First-principles data

Crystal, Symmetry, System, Functional, Remark, Result
low quartz (silica), -, "boron–germanium defect pair (B_Si–Ge_Si), charge +1, spin 1, about C1 symmetry, nucleus: Si with 4 O at 1.59 to 1.69 Å, 1.69 Å from the atom with the most spin", r2SCAN on HSE06 geometries, "HSE06, which gave the structure, may spread the hole too far; the isotropic part lacks core polarization", A_iso(²⁹Si) 11.1 MHz; anisotropic part b of the silicon-29 hyperfine interaction (where A∥ = a + 2b) -0.28 MHz
"ZrO2(-111) (monoclinic, clean surface)", -, "surface Zr atom (bonded to 6 O, and to O of the adsorbate; 1.4 Å below the adsorbate-free surface's top heavy atom; one of 2 alike) beside reacted hexafluoroacetylacetone (enol) (split into C5HF6O2 (on Zr) and H (on O)), adsorbate coverage of 0.75 per nm²", PBEsol ΔSCF on r2SCAN+rVV10 geometries, "its lab check passed, but had no case like this; other products may be lower; less sure for a transition metal in a compound", binding energy offset of the zirconium 3d5/2 photoemission peak from the substrate's own peak 0.10 eV
"2×1-reconstructed Si0.5Ge0.5(100) surface, one H per dimer atom", -, "etch step (*Ge)2Ge(OH)2 + H2O(g) + H2O(g) → (*Ge)Ge(OH)3 + *GeH + H2O(g) (H2O breaking the Ge-Ge back bond, with a second H2O as the proton's relay; once the site has reacted with 1 H2O), 1.22 nm² surface cell", HSE06-D3(BJ)//r2SCAN+rVV10, not checked against measurements; one random arrangement of the alloy, "E_coads of both molecules before reaction (negative if bound) -1.02 eV; reaction energy at infinite separation of both reactants and products 0.44 eV; reaction energy from the separated reactants to the separated products, at the best site found 0.30 eV; ΔE_rxn (separated reactants → adsorbed products, before desorption) -0.03 eV; desorption energy of the product molecule 0.47 eV"
a-In-Ga-O (cation ratio In:Ga = 1:1), -, "O atom (bonded to 2 In and 1 Ga at 1.89 to 2.10 Å), quenched, defect-free, sample ID 2", r2SCAN meta-GGA, such values missed their lab check; a learned potential made the glass, ¹⁷O C_Q 4.12 MHz; ηQ 0.18
amorphous phase of InGaZnO4 (270 K/ps quench), -, "H atom (neighbours Zn at 1.71 Å (which has 3 O), Zn at 1.85 Å (4 O); nearest O at 2.50 and 2.57 Å) with the most spin in its sphere at interstitial H (charge 0; as H on metal; nearest metals Zn at 1.7 Å, Zn at 1.9 Å, In at 2.7 Å, Ga at 2.9 Å and Ga at 3.1 Å)", r2SCAN meta-GGA, a learned potential made the glass; the structure isn't a minimum in HSE06; this form is never the stable one in HSE06, integrated s spin density within the atom's PAW sphere 0.164 electrons
copper, Fm-3m, "cleavage along a (111) plane doped with Al at Cu sites, Al in the uncleaved crystal, Al areal density 4.52 nm⁻², i.e. 1 per 4 primitive 2D cells, uncharged cell, interlayer spacing 2.06 Å at the cut", r2SCAN meta-GGA, -, partial charge on aluminum from Bader analysis 1.67 e; minimum Al-Cu distance 2.527 angstrom; sheet-normal dilatation 0.09 angstrom
the gas-phase dissociative ionization e⁻ + Htriaz → (CH3)2CHNHNNC(CH3)2⁺ + H + 2 e⁻, -, "parent molecule: 1,3-diisopropyltriazene", B2GP-PLYP-D3(BJ)//ωB97X-D3(BJ), this method's mean absolute error is over its lab check's limit, thermochemical threshold Eth(0 K) 9.20 eV
elementary step Al(CH2CHCH2)Cl2* → Al(CH2CHCH2)Cl* + Cl* at the Al/Ir-terminated (110) surface of IrAl, -, -, harmonic transition-state theory on optB88-vdW//rev-vdW-DF2, the same calculation in rev-vdW-DF2 missed its lab check on barriers, "log10 k_fwd (s⁻¹) at 200 °C 10.4; log10 k_fwd (s⁻¹) at 300 °C 10.8; log10 k_fwd (s⁻¹) at 400 °C 11.1; common logarithm of the rate constant of the back reaction in s⁻¹ per site, at 300 °C and unit coverages 11.3; common logarithm of the reaction probability per molecule striking the surface from the gas at 300 °C 0.0"
bare (110) face of molybdenum, -, "bis(acetylacetonato)dioxomolybdenum adsorbed on a full inhibitor layer of bis(dimethylamino)dimethylsilane (bound by SiMe2(NMe2)2 → SiC6H17N2* + ½ H2; 2.0 per nm²), less one molecule per cell,, lateral cell area 1.54 nm², under 10 Pa of gas", transition-state theory on r2SCAN+rVV10, not checked against measurements; with estimated vibrations, "lg θeq for molecular adsorption at 250 °C, with no reactions considered 0.0"
pseudomorphic Ni on Al(100), -, 3 monolayers, r2SCAN+rVV10, -, "work function, φ 4.56 eV; shortest adlayer–Al(substrate) interatomic distance, first adlayer 2.42 angstrom; absolute Hirshfeld spin moment per atom of the top layer 0.89 Bohr magnetons; εd − EF (top layer) -1.62 eV"
"NCO⁻ formation from gaseous SnH3(NCO) by electron-induced ion-pair dissociation, leaving SnH3⁺", -, -, PBE0-D3(BJ)//ωB97X-D3(BJ), not checked against measurements, thermochemical threshold Eth(0 K) 8.05 eV
isolated Ti adatom on an unsupported InSe monolayer, -, -, rev-vdW-DF2, -, favoured charge state q for EF in the middle of the gap 0.00 e
otherwise H-covered 2×1 Ge(001) under an in-plane strain of −3.0%, -, "reaction Cl* + H* → HCl(g) (recombinative desorption; both atoms leave one Ge atom) with both atoms from the first of two neighbouring top atoms that aren't dimerised (GeH-Cl and GeH-H), 2.41 nm² surface cell", RPBE//r2SCAN+rVV10, not checked against measurements, "reaction energy to the separated products 0.74 eV; E_rxn, adsorbed final state, no desorption 0.77 eV; desorption energy E_des (gaseous product) -0.03 eV"
first transition state in the aqueous cleavage of the Si-Si bond of Si(OSiH3)(SiH3)(OH)-SiH3 (a cluster model of silicon with oxygen) by F⁻, -, "3 further explicit waters, etchant at 1 mol/L, associative path; at this point: Si-F forms", ωB97M-V/SMD//B3LYP-D4, -, Si(central)–Si(leaving) Wiberg index 0.92; net atomic charge of the silicon centre from intrinsic atomic orbitals 1.08 e; IAO charge q(Si) of the leaving atom 0.34 e; Wiberg bond index of the forming Si–F bond 0.08
tungsten solute at the Σ11[1-10](113) symmetrical tilt grain boundary in face-centered cubic iridium, -, one solute per 0.86 nm² of boundary area, RPBE, the same calculation in r2SCAN missed its lab check, "E_seg at the most favorable segregation site, relative to a substitutional site in bulk Ir (negative if bound) -0.05 eV"
the aqueous cleavage of the Si-O bond of Si(OH)3-OSiH3 (a cluster model of SiO2) by HF, -, "no further explicit waters, etchant at 1 mol/L, an alternative to the lowest path found, associative path", ωB97M-V/SMD//B3LYP-D4, this method missed its lab check, Δ‡G at 25 °C (greatest increase from the reactants or any preceding local minimum) 96.0 kJ mol⁻¹
N_O defect in a-In-Ga-Zn-O with a cation ratio of In:Ga:Zn = 3:2:1, -, "in place of an O atom that was bonded to two Ga (1.88, 1.89 Å) and two In (2.25, 2.29 Å)", HSE06 (relaxed in HSE06), "a learned potential made the glass; not checked against measurements, and a related check on crystals missed; one site in one model", (+1/0) donor level below the conduction band 0.66 eV; (0/-1) acceptor level below the conduction band 1.04 eV; (+1/-1) transition level above the valence band 1.58 eV; (+1/0) donor level above the valence band 1.77 eV; (0/-1) acceptor level above the valence band 1.39 eV
the gas-phase dissociative ionization e⁻ + Hf(OMe)4(PH3) → Hf(OMe)4⁺ + PH3 + 2 e⁻, -, -, B2GP-PLYP-D3(BJ)//ωB97X-D3(BJ), not checked against measurements, thermochemical threshold Eth(0 K) 9.35 eV
θ-Al2O3, C2/m, "vacancy of O, in its lowest form at each charge", DD-r2SCAN, not checked against measurements, minimum principal component of the elastic dipole tensor for q = 0 (positive = expansive) -6.1 eV; second-largest principal component of the elastic dipole tensor for charge state 0 (positive if the defect expands the lattice) -1.3 eV; largest principal value of the elastic dipole tensor in charge state 0 (positive for lattice expansion) -0.4 eV
elementary step CHOH* → COH* + H* at the N/Ti-terminated (100) surface of TiN, -, -, r2SCAN+rVV10//rev-vdW-DF2, not checked against measurements, reaction energy for separately adsorbed reactants and products 1.00 eV
O2 molecule at an interstitial site in amorphous InGaZnO with an In:Ga:Zn ratio of 5:1:6, -, "at a site beside a void where it rests at charge 0 as a triplet O2 molecule, with O bonded to Zn at 2.33 Å, and O bonded to In at 2.56 Å, Fermi level at the conduction band minimum, against O2 gas", HISS, "a learned potential made the glass; not checked against measurements, and a related check on crystals missed; without dispersion; one site in one model", formation energy in charge state 0 1.46 eV; formation energy in charge state -2 -0.58 eV
gas-phase reaction [Nb(OH)5]2 → 2 Nb(OH)5, -, -, ωB97M(2)//PBE0-D3(BJ), not checked against measurements, ΔH_diss at 298 K 145.8 kJ mol⁻¹
amorphous Ga2O3, -, "O atom (bonded to 3 Ga; 2.74 Å from the defect) at an O vacancy holding one H (charge -1; as H on metal; the missing O was bonded to 3 Ga; nearest metals Ga at 1.3 Å, Ga at 1.6 Å, Ga at 2.6 Å, Ga at 3.5 Å and Ga at 3.5 Å)", LAK on r2SCAN geometries, "such values missed their lab check; a learned potential made the glass; metals trap two of the electrons, and in HSE06 such forms are almost never as stable as charge +1", ¹⁷O C_Q 6.13 MHz
gas-phase dissociative ionization e⁻ + AsH2(NEt2) → AsH(NEt2) + H⁺ + 2 e⁻, -, -, r2SCAN-D4//ωB97X-D3(BJ), not checked against measurements, thermochemical threshold Eth(0 K) 16.30 eV
"AlN (wurtzite), Zn content 8.33% and Hf content 8.33% of cation sites", -, "(0001)-oriented film at +3% biaxial strain, single Al40Zn4Hf4N48 special quasirandom structure", DFT (PBEsol), not checked against measurements, "ε⊥^S (static, E ⊥ c) 9.69; ε33^S (static) 13.44"
tungsten, Im-3m, "W-site Sn impurity at the edge dislocation (b = 1/2⟨111⟩), b = 1/2⟨111⟩, line direction ⟨112⟩, slip plane (110), defect spacing of 7.7 Å along the line", DFT (PBEsol), -, nearest-neighbor distance of Sn in the bulk 2.79 angstrom; Löwdin charge of Sn in the bulk -0.30 e
Si(100) (2×1) reconstructed surface with every dimer atom capped by one H, -, "reaction Mo(PhEt)2 → Mo(PhEt)* + PhEt (with further changes of bonds; Mo(PhEt)2 = bis(ethylbenzene)molybdenum), lateral cell area 1.18 nm², under 10 Pa of gas", transition-state theory on rev-vdW-DF2//r2SCAN+rVV10, "this method missed its lab check on sticking probabilities; a lower path may exist; a structure isn't fully relaxed; from a constrained structure, not a true saddle; with estimated vibrations", log10 of the reaction probability per surface collision at 250 °C -18.6
"In-Ga-Zn oxide (amorphous, 2:1:2 metal atomic ratio)", -, "Ga atom (bonded to 4 O at 1.81 to 1.91 Å), quenched, defect-free, sample ID 1", r2SCAN with semicore states, such values missed their lab check; a learned potential made the glass, NQCC C_Q for Ga-71 -15.5 MHz
V_O in amorphous In-Ga-Zn-O (In:Ga:Zn = 4:2:3 at. ratio), -, realization no. 2 of the 168-atom cell, HSE06 + transition-state theory with r2SCAN prefactors, a learned potential made the glass; not checked against measurements, "log10 of the defect diffusion coefficient in cm²/s at 100 °C, with the Fermi level at the CBM and trapping at charge 0 -17.0; log10 of the defect diffusion coefficient in cm²/s at 200 °C, with the Fermi level at the CBM and trapping at charge 0 -13.6; log10 of the defect diffusion coefficient in cm²/s at 300 °C, with the Fermi level at the CBM and trapping at charge 0 -11.4; log10 of the defect diffusion coefficient in cm²/s at 400 °C, with the Fermi level at the CBM and trapping at charge 0 -9.9"
wurtzite Al0.67Sc0.33N(0001) sandwiched between short-circuited Ti(0001) electrodes, -, "8 cation planes thick, ordered alloy with zigzag chains of the rarer cation, hcp Ti strained to fit the film, single domain, planes counted from the interface that the polarization points away from", r2SCAN+rVV10, not checked against measurements; an electrode reconstructed; an interface reacted, "avg. cation Bader charge, cation plane no. 1 0.59 e; avg. cation Bader charge, cation plane no. 2 2.22 e; avg. cation Bader charge, cation plane no. 3 2.22 e; avg. cation Bader charge, cation plane no. 4 2.22 e; avg. cation Bader charge, cation plane no. 5 2.23 e; avg. cation Bader charge, cation plane no. 6 2.23 e"
Si32P4O74 supercell representing PSG with Si/P = 8, -, "one H2O molecule, most stable site in a single supercell, center 2.53 Å from the nearest unperturbed host atom, shortest guest–host distance d(H–O) = 1.72 Å", r2SCAN+rVV10, not checked against measurements; the glass is a bond-switching model, "solution energy E_sol (gas-phase reference, negative = bound) -0.68 eV; vibrational zero-point contribution to the solution energy E_sol 0.10 eV"
C54 TiSi2 with P substituted on Si sites at the (113) twin boundary, -, "boundary solute density of one atom per 0.72 nm², a, b and c assigned from shortest to longest axis", RPBE, not checked against measurements, "lowest segregation energy, referenced to a substitutional site in bulk TiSi2 (negative values favour segregation) -0.19 eV"